Calculated properties

| Crystal | Symmetry | Theory | Computed band gap [eV] |
|---|---|---|---|
| Cr4La2SiGe3C2 | I4mm | HSE06 | 0.00 |